When In₂S₃ [I4₁md] is calculated with r2SCAN meta-GGA, the minimum optical phonon frequency ω_min at the Γ point (imaginary modes negative) is 38.17 cm-1, the directionally averaged lattice thermal conductivity κL at 300 K is 2.164 W/m·K, the κ_lat ⊥ c at 300 K is 2.294 W/m·K, the c-axis phonon thermal conductivity κph at T = 300 K is 1.904 W/m·K and the orientation-averaged phonon thermal conductivity at 300 K for isotopically pure material is 2.167 W/m·K.
We ran DFT-LDA on hexagonal diamond Si [P6₃/mmc] and found that its minimum optical phonon frequency ω_min at the Γ point (imaginary modes negative) is 95.08 cm-1.
When ordered Hg₀.₅Zn₀.₅S₀.₅Se₀.₅ [R3m] (-1.5% equibiaxial strain in (0001)) is calculated with r2SCAN meta-GGA, the minimum optical phonon frequency ω_min at the Γ point (imaginary modes negative) is 17.98 cm-1.
We ran PET-OMat-S (machine-learned potential) on Ni₃Ru [I4/mmm] and found that its minimum optical phonon frequency ω_min at the Γ point (imaginary modes negative) is 190.2 cm-1.
We ran DFT (PBEsol) on galena (PbS) [Fm-3m] (-0.5% uniaxial strain along [110]) and found that its minimum optical phonon frequency ω_min at the Γ point (imaginary modes negative) is 68.37 cm-1.
When RhPtScMg [F4̄3m] is calculated with DFT-LDA, the minimum optical phonon frequency ω_min at the Γ point (imaginary modes negative) is 139.9 cm-1.
When KNaCu2Se2 [P-3m1] (-2% biaxial strain in the (0001) plane) is calculated with DFT (PBEsol), the minimum optical phonon frequency ω_min at the Γ point (imaginary modes negative) is 49.73 cm-1.
When CuZr₄Hf [P4/mmm] (constrained to the HfZr₄Ag lattice) is calculated with HSE06 hybrid DFT, the minimum optical phonon frequency ω_min at the Γ point (imaginary modes negative) is 63.15 cm-1.
We ran PET-OMAD-S+D3(BJ) (machine-learned potential) on Li₂NaBN₂ [I4/mmm] and found that its minimum optical phonon frequency ω_min at the Γ point (imaginary modes negative) is -119.7 cm-1.
When YLiSSe [R3m] is calculated with DFT (PBEsol), the minimum optical phonon frequency ω_min at the Γ point (imaginary modes negative) is 136.5 cm-1, the one-third of the trace of the high-frequency dielectric tensor is 6.717, the polarization-averaged long-wavelength refractive index is 2.592 and the signed birefringence (nε − nω) is -0.247.
We ran rVV10 on PtTiSSe₃ [P3m1] and found that its minimum optical phonon frequency ω_min at the Γ point (imaginary modes negative) is 30.97 cm-1.
When ZnCuPtW [F4̄3m] is calculated with DFT (PBEsol), the minimum optical phonon frequency ω_min at the Γ point (imaginary modes negative) is 122.4 cm-1.
We ran DFT-LDA on InSnBi [F-43m] and found that its minimum optical phonon frequency ω_min at the Γ point (imaginary modes negative) is 69.34 cm-1.
When ordered LaRuSi₀.₇₅Ge₀.₂₅ [I4mm] (P = 1.5 GPa) is calculated with r2SCAN meta-GGA, the minimum optical phonon frequency ω_min at the Γ point (imaginary modes negative) is 84.88 cm-1.
We ran DFT (PBEsol) on RuLa₂KO₆ [C2/m] (remark: not the ground state) and found that its minimum optical phonon frequency ω_min at the Γ point (imaginary modes negative) is 46.47 cm-1.
When InZnZr₄N₂ [P6̄m2] is calculated with DFT (PBEsol), the minimum optical phonon frequency ω_min at the Γ point (imaginary modes negative) is 65.14 cm-1, the phonon-limited basal-plane resistivity at 300 K is 53.88 μΩ cm, the phonon-limited resistivity along the c axis at 300 K is 110.8 μΩ cm, the electron-phonon mass enhancement parameter λ is 0.546 and the electronic mean free path ℓ at 300 K is 4.758 nm.
We ran optPBE-vdW on AgSrO₂ [P4/mmm] and found that its minimum optical phonon frequency ω_min at the Γ point (imaginary modes negative) is 88.37 cm-1.
We ran HSE06 hybrid DFT on CuAu₄ [I4/mmm] and found that its minimum optical phonon frequency ω_min at the Γ point (imaginary modes negative) is 46.79 cm-1.
We ran r2SCAN meta-GGA on orthorhombic PtSi [Pnma] (+2% uniaxial strain along [001], other dimensions held) and found that its minimum optical phonon frequency ω_min at the Γ point (imaginary modes negative) is -28.64 cm-1.
When ordered HgS₀.₂₅Se₀.₂₅Te₀.₅ [R3̄m] (P = 1.5 GPa) is calculated with r2SCAN meta-GGA, the minimum optical phonon frequency ω_min at the Γ point (imaginary modes negative) is -79.74 cm-1.
We ran r2SCAN+D3(BJ) on PSI [C2/m] and found that its minimum optical phonon frequency ω_min at the Γ point (imaginary modes negative) is -172.0 cm-1.
When Ti₂MgC [P6₃/mmc] is calculated with DFT (PBEsol), the minimum optical phonon frequency ω_min at the Γ point (imaginary modes negative) is 27.46 cm-1, the phonon-limited basal-plane resistivity at 300 K is 20.20 μΩ cm, the phonon-limited resistivity along the c axis at 300 K is 56.66 μΩ cm, the electron-phonon mass enhancement parameter λ is 0.254 and the electronic mean free path ℓ at 300 K is 6.642 nm.
When Ga₃Mg₆Si₂Ge [C2] is calculated with PET-OMAD-S (machine-learned potential), the minimum optical phonon frequency ω_min at the Γ point (imaginary modes negative) is 68.94 cm-1.
We ran DFT (PBEsol) on TlNbO3 [P4mm] (remark: doubtful: it relaxed to a cell whose proportions differ from the given one's by over 8%) and found that its minimum optical phonon frequency ω_min at the Γ point (imaginary modes negative) is 72.45 cm-1.
When gamma′-Co₃Ti (-3.6% equibiaxial strain in (111)) is calculated with DFT (PBEsol) (remark: doubtful: the cells may be in different spin or electronic states, so their differences needn't come from the stated change), the minimum optical phonon frequency ω_min at the Γ point (imaginary modes negative) is 202.6 cm-1.
When LaCoGe3 [I4mm] is calculated with PET-OMAD-S (machine-learned potential), the minimum optical phonon frequency ω_min at the Γ point (imaginary modes negative) is 100.9 cm-1.
When ZrMoSe4 [Pmmn] is calculated with rVV10, the minimum optical phonon frequency ω_min at the Γ point (imaginary modes negative) is 16.06 cm-1.
When Cu₂ScInO₂Te₂ [P4mm] (P = 10 GPa) is calculated with HSE06 hybrid DFT, the minimum optical phonon frequency ω_min at the Γ point (imaginary modes negative) is 67.01 cm-1.
When Zn₂MgGe₃ [Cmmm] is calculated with HSE06 hybrid DFT, the minimum optical phonon frequency ω_min at the Γ point (imaginary modes negative) is 49.80 cm-1.
We ran PET-MAD-S 1.6+D3(BJ) (machine-learned potential) on HgNa₂SiS₂Se₂ [Fmm2] and found that its minimum optical phonon frequency ω_min at the Γ point (imaginary modes negative) is 26.30 cm-1.
When HgZn₂S₃ [I2₁2₁2₁] is calculated with Stillinger-Weber (force field), the minimum optical phonon frequency ω_min at the Γ point (imaginary modes negative) is -203.1 cm-1.
We ran HSE06+D3 on SbF₃ [Ama2] and found that its minimum optical phonon frequency ω_min at the Γ point (imaginary modes negative) is 66.61 cm-1.